When wurtzite Al0.83Sc0.17N alloyed with Gd at 8.33% of the cation sites (zero pressure, single Al36Sc8Gd4N48 SQS realization, uniform (no nucleation or domain walls) switching through the layered hexagonal structure) is calculated with r²SCAN+rVV10, the spontaneous polarization (half the charge switched along c) is 115.6 μC/cm², the mean travel of the anions relative to the cations is 1.111 Å and the effective charge of an anion over its travel is -2.99 e.
We ran r²SCAN on wurtzite GaN with Sc on 41.7% of the cation sites (stress-free, one quasi-random Ga28Sc20N48 cell, uniform polarization reversal through the layered hexagonal structure) and found that its spontaneous polarization (half the charge switched along c) is 111.9 μC/cm².
When wurtzite GaN with substitutional Zn on 6.25% of cations, charge-compensated by N vacancies on 2.08% of the N sublattice (zero pressure, single Ga45Zn3N47 SQS realization, uniform (no nucleation or domain walls) switching through the layered hexagonal structure) is calculated with LDA, the spontaneous polarization (half the charge switched along c) is 133.2 μC/cm².
We ran LDA on wurtzite GaN alloyed with Sc at 16.7% of the cation sites (ε = 0% (biaxial), (0001) film, Ga40Sc8N48 SQS supercell, collective wurtzite-to-wurtzite inversion via the layered-hexagonal geometry) and found that its spontaneous polarization (half the charge switched along c) is 128.5 μC/cm².